Simulation summary

At the TM level, v<sub>In</sub><sup>0</sup> (next to 6 Ag and 2 In) in Sr<sub>3</sub>Ag<sub>8</sub>In<sub>3</sub> (space group #12) (relative to the pure elements, supercell of 28 atoms) (remark: doubtful: it includes the strain energy of another functional's geometry) shows a ΔE<sub>f</sub> of 1.42 eV.

According to DFT (LDA), the (110) surface of TiTaNbRh (space group P4mm) (9.0 Å film) has a density of states within about 0.2 eV of the Fermi energy of 1.157 states/eV per atom.

According to hybrid DFT (HSE06), RuNi<sub>8</sub> (space group #139) has an average volume per atom of 11.6 A^3/atom.

At the hybrid DFT (HSE06) level, a (11-20)-oriented surface of Ba<sub>2</sub>PtAl<sub>2</sub> (space group #166) (d<sub>slab</sub> = 6.4 Å) shows a workfunction of 2.59 eV.

At the DFT (r2SCAN) level, Ni<sub>Ru</sub> in Ru<sub>2</sub>CoAl<sub>3</sub> (space group #164) (sublattice concentration 1/12) shows an a-axis lattice constant of 4.142 Å, a length of lattice vector c of 5.083 Å, an average distance from the dopant site to its 8 nearest neighbors of 2.548 Å and a relative change in mean atomic volume of -0.669 %.

According to hybrid DFT (HSE06), Sn<sub>In</sub> in Pd<sub>3</sub>Cu<sub>3</sub>In<sub>2</sub> (space group #47) (sublattice concentration 1/8) has a substitution energy of 0.19 eV.

At the optPBE-vdW level, v<sub>Ti</sub><sup>0</sup> (next to 3 C) in Ti<sub>5</sub>Al<sub>2</sub>CN<sub>2</sub> (space group #166) (relative to the pure elements, supercell of 40 atoms) (remark: doubtful: it includes the strain energy of another functional's geometry) shows a ΔE<sub>f</sub> of 5.33 eV.

At the BLYP level, BaAuGe (space group #194) shows a density of states within about 0.4 eV of the Fermi energy of 0.739 states/eV per atom.

At the hybrid DFT (HSE06) level, Rb<sub>2</sub>LiVF<sub>6</sub> (space group #225) shows a largest local spin magnetic moment μ<sub>spin</sub> of 1.867 μ_B.

According to DFT (r2SCAN), a (001)-oriented surface of AlSiP<sub>3</sub> (space group #62) (d<sub>slab</sub> = 9.1 Å) has an electron affinity χ of 4.91 eV.

According to DFT-PBEsol, ordered Ti<sub>5</sub>Ta<sub>0.5</sub>Nb<sub>0.5</sub> (space group #12) (remark: doubtful: it relaxed to a cell whose proportions differ from the given one's by over 8%) has a formation enthalpy of 0.08 eV per atom.

According to hybrid DFT (HSE06), v<sub>Pt</sub><sup>0</sup> in Pt<sub>2</sub>CuAl (space group #47) (relative to the pure elements, supercell of 32 atoms) (remark: doubtful: it includes the strain energy of another functional's geometry) has a ΔE<sub>f</sub> of 2.24 eV.

At the DFT-PBEsol level, B<sub>i</sub><sup>0</sup> in HfCrFeAl (space group #216) (32-site supercell) (remark: doubtful: the moment doesn't fit the electron count, so bands are partly filled on this k-mesh) shows a net μ<sub>spin</sub> per cell of 20.89 μ_B and a largest local spin magnetic moment μ<sub>spin</sub> of 2.387 μ_B.

According to DFT (LDA), NbW2S5Te (space group Cm) (remark: doubtful: it includes the strain energy of another functional's geometry) has a formation enthalpy of -0.91 eV per atom.

At the OFR2 level, a (100)-oriented surface of AgCuTeO (space group #129) (d<sub>slab</sub> = 11.3 Å) (remark: doubtful: it includes the strain energy of another functional's geometry) shows a surface energy of 0.13 J/m².

At the DFT-PBEsol level, a neutral Cu vacancy (site 1 of 4) in Mo3Cu4Al4 (space group Cm) (33-atom cell, from the pure elements) shows a ΔE<sub>f</sub> of 1.53 eV.

At the DFT-PBEsol level, WMn<sub>2</sub>Si (space group #225) shows a density of states within about 0.4 eV of the Fermi energy of 0.474 states/eV per atom.

According to DFT (r2SCAN), Sr<sub>3</sub>CaPt<sub>2</sub>Cu<sub>2</sub>Al<sub>8</sub> (space group #8) has a density of states within about 0.4 eV of the Fermi energy of 0.400 states/eV per atom and a mixing energy relative to Sr<sub>2</sub>PtCuAl<sub>4</sub> and Ca<sub>2</sub>PtCuAl<sub>4</sub> in the Amm2 structure of 6.645 meV per atom.

According to DFT (r2SCAN), a (100)-oriented surface of Nb<sub>5</sub>W<sub>4</sub> (space group #139) (d<sub>slab</sub> = 9.7 Å) has a workfunction of 3.96 eV.

According to hybrid DFT (HSE06), a (001)-oriented surface of MgIr<sub>2</sub>O<sub>6</sub> (space group #136) (d<sub>slab</sub> = 13.9 Å) has a workfunction of 6.38 eV.

At the HISS level, a (110)-oriented surface of ordered Ta<sub>0.5</sub>Nb<sub>0.5</sub>W (space group #225) (d<sub>slab</sub> = 9.1 Å) shows a computed band gap of 0.00 eV.

At the DFT (LDA) level, In<sub>Ga</sub> (site 2 of 3) in Ga<sub>5</sub>AlSb<sub>6</sub> (space group #25) (sublattice concentration 1/10) shows a substitution energy of 0.18 eV.

According to optB86b-vdW, Ge<sub>Se</sub> (next to 2 Ti and 1 Zr) in ordered Zr<sub>0.5</sub>Ti<sub>0.5</sub>Se<sub>2</sub> (space group #10) (sublattice concentration 1/16) has a density of states within about 0.4 eV of the Fermi energy of 0.400 states/eV per atom.

According to r2SCAN+rVV10, v<sub>B</sub><sup>0</sup> in PbB<sub>2</sub>ZrO<sub>6</sub> (space group #148) (relative to the pure elements, supercell of 30 atoms) (remark: doubtful: it includes the strain energy of another functional's geometry) has a ΔE<sub>f</sub> of 10.34 eV.

At the TASK level, Fr<sub>2</sub>TeS<sub>2</sub> (space group #36) shows an effective mass of electrons of 0.67 m_0.

According to MACE-MPA-0 (machine-learned potential), S<sub>i</sub><sup>0</sup> in Nb<sub>2</sub>CuCS<sub>2</sub> (space group #156) (relative to the pure elements, supercell of 24 atoms) has a ΔE<sub>f</sub> of 2.41 eV.

According to PET-OMAD-S (machine-learned potential), Pd<sub>Cu</sub> in Ca<sub>4</sub>Cu (space group #221) (sublattice concentration 1/8) has a substitution energy of -1.43 eV.

At the hybrid DFT (HSE06) level, a (11-20)-oriented surface of Y<sub>3</sub>C<sub>2</sub> (space group #164) (d<sub>slab</sub> = 5.4 Å) shows a workfunction of 2.55 eV.

At the DFT (r2SCAN) level, Sr<sub>2</sub>Au<sub>4</sub>ZnAl<sub>3</sub> (space group #21) shows an a-axis lattice constant of 6.436 Å, a b of 6.463 Å and a length of lattice vector c of 10.24 Å.

At the WC level, the (10-10) surface of PdAuSb2 (space group P-3m1) (7.4 Å film) (remark: doubtful: it includes the strain energy of another functional's geometry) shows a surface energy of 0.64 J/m².

According to PET-OMat-S (machine-learned potential), PtCu<sub>6</sub> (space group #139) has a formation enthalpy of -0.04 eV per atom.

According to hybrid DFT (HSE06), the (100) surface of BaCaZnP2 (space group Cmc21) (4.2 Å film) has a mean nearest-neighbour (NN) spacing of 2.551 Å, a geometric slab thickness excluding atomic radii of 5.958 Å and a minimum distance between any two atoms of 2.327 Å.